(010)-oriented SnZn2As3 surface [Cc], 12.2 Å thick film | LDA | density of electronic states g(E) within roughly 0.2 eV on either side of the Fermi level: 0.449 states/eV per atom
(001)-oriented Sn2RhLa surface [Cmcm], 9.2 Å thick film | r2SCAN | density of electronic states g(E) within roughly 0.2 eV on either side of the Fermi level: 0.663 states/eV per atom
(110)-oriented CuAgLa2 surface [Pmc21], 3.7 Å thick film | PBEsol | density of electronic states g(E) within roughly 0.2 eV on either side of the Fermi level: 1.457 states/eV per atom
(001)-oriented InSc3Mg surface [Cmcm], 9.3 Å thick film | PBEsol | density of electronic states g(E) within roughly 0.2 eV on either side of the Fermi level: 1.342 states/eV per atom
(100)-oriented Au7Pd2Ca3 surface [C2/m], 13.5 Å thick film | PBEsol | density of electronic states g(E) within roughly 0.2 eV on either side of the Fermi level: 0.395 states/eV per atom
(100)-oriented ZrMn2Ge2 surface [I4/mmm], 7.5 Å thick film | HSE06 | density of electronic states g(E) within roughly 0.2 eV on either side of the Fermi level: 0.345 states/eV per atom | degree of spin polarisation around E_F: -10.15 % | highest spin moment of any atom: 4.331 μ_B
Mg4Sc5Rh [P4/mmm], (101) surface, 9.6 Å film | PBEsol (remark: doubtful) | density of electronic states g(E) within roughly 0.2 eV on either side of the Fermi level: 1.428 states/eV per atom
(10-10)-oriented ZnCu2AuY4 surface [R-3m], 5.7 Å thick film | BLYP | density of electronic states g(E) within roughly 0.2 eV on either side of the Fermi level: 0.854 states/eV per atom
(100)-oriented RhNb2 surface [I4/mcm], 6.2 Å thick film | SCAN+rVV10 | density of electronic states g(E) within roughly 0.2 eV on either side of the Fermi level: 1.239 states/eV per atom
Ga2ZnPt2, slab cut parallel to the (100) plane, ~14 Å thick, indexed on the ordered crystal's axes, outermost Ga replaced by In | r2SCAN | density of electronic states g(E) within roughly 0.2 eV on either side of the Fermi level: 0.341 states/eV per atom
Ti3VAl2N2 [P3m1] | r2SCAN | density of electronic states g(E) within roughly 0.2 eV on either side of the Fermi level: 0.524 states/eV per atom
(101)-oriented ZnRh5 surface [P4/mmm], 10.5 Å thick film | EV93 | density of electronic states g(E) within roughly 0.2 eV on either side of the Fermi level: 1.405 states/eV per atom
Rh3BSn [I4/mcm] | PBEsol | density of electronic states g(E) within roughly 0.2 eV on either side of the Fermi level: 0.381 states/eV per atom | polycrystalline shear modulus in the Voigt-Reuss-Hill approximation: 67.03 GPa | modulus of elasticity (Hill average): 182.9 GPa | elastic stiffness constant C11: 321.7 GPa | elastic stiffness constant C12: 174.0 GPa | elastic stiffness constant C13: 171.0 GPa
C49 HfGe2 | PBEsol | density of electronic states g(E) within roughly 0.2 eV on either side of the Fermi level: 0.278 states/eV per atom
Ti2CSb [R-3m] | PBEsol | density of electronic states g(E) within roughly 0.2 eV on either side of the Fermi level: 0.840 states/eV per atom | mean carrier speed at the Fermi energy: 3.833 10⁵ m/s
PtSeTe [P21/m] | LDA+SOC | density of electronic states g(E) within roughly 0.2 eV on either side of the Fermi level: 0.366 states/eV per atom
ordered HfAs0.5P0.5 [P63/mmc] | SCAN+rVV10 | density of electronic states g(E) within roughly 0.2 eV on either side of the Fermi level: 0.222 states/eV per atom
(11-20)-oriented ZnTaTiC surface [R3m], 6.1 Å thick film | GAM | density of electronic states g(E) within roughly 0.2 eV on either side of the Fermi level: 0.844 states/eV per atom
(001)-oriented Cu3Au2 surface [Immm], 14.6 Å thick film | PBEsol | density of electronic states g(E) within roughly 0.2 eV on either side of the Fermi level: 0.299 states/eV per atom
(110)-oriented ordered Hf0.2Ti0.8C surface [I4/m], 9.8 Å thick film | r2SCAN-L | density of electronic states g(E) within roughly 0.2 eV on either side of the Fermi level: 0.151 states/eV per atom
(11-20)-oriented CuO2Br surface [R-3m], 6.3 Å thick film | r2SCAN | density of electronic states g(E) within roughly 0.2 eV on either side of the Fermi level: 0.558 states/eV per atom | degree of spin polarisation around E_F: -4.70 % | highest spin moment of any atom: 0.664 μ_B
(101)-oriented Ir3V2Mg surface [P4/mmm], 8.2 Å thick film | HISS | density of electronic states g(E) within roughly 0.2 eV on either side of the Fermi level: 0.410 states/eV per atom
AuNiPt4 [P4/mmm] | mBEEF | density of electronic states g(E) within roughly 0.2 eV on either side of the Fermi level: 0.866 states/eV per atom | highest spin moment of any atom: 1.081 μ_B
YZn2Ga2 [I4/mmm], (100) surface, 6.1 Å film | HSE06 (remark: doubtful) | density of electronic states g(E) within roughly 0.2 eV on either side of the Fermi level: 0.427 states/eV per atom
Hf4VC5, (001) film, about 11 Å thick ({100} on the underlying cubic axes), with B for the outermost C | PBEsol (remark: doubtful) | density of electronic states g(E) within roughly 0.2 eV on either side of the Fermi level: 0.382 states/eV per atom
(110)-oriented PdPtSc2 surface [Fm-3m], 6.9 Å thick film | r2SCAN+SOC | density of electronic states g(E) within roughly 0.2 eV on either side of the Fermi level: 0.710 states/eV per atom
(010)-oriented CuAl surface [P21/m], 10.0 Å thick film | HSE06 | density of electronic states g(E) within roughly 0.2 eV on either side of the Fermi level: 0.297 states/eV per atom
InBiO2 [R-3m], (10-10) surface, 8.7 Å film | HISS | density of electronic states g(E) within roughly 0.2 eV on either side of the Fermi level: 0.148 states/eV per atom
(010)-oriented WTa5 surface [Cmmm], 20.8 Å thick film | r2SCAN | density of electronic states g(E) within roughly 0.2 eV on either side of the Fermi level: 1.107 states/eV per atom
W2Ta [C2/m] | N12 | density of electronic states g(E) within roughly 0.2 eV on either side of the Fermi level: 0.424 states/eV per atom
(001)-oriented Ni3La2Si2 surface [C2/m], 17.8 Å thick film | PBEsol | density of electronic states g(E) within roughly 0.2 eV on either side of the Fermi level: 0.701 states/eV per atom
(001)-oriented Ir2ZrSi surface [Cmcm], 10.3 Å thick film | PBEsol | density of electronic states g(E) within roughly 0.2 eV on either side of the Fermi level: 0.643 states/eV per atom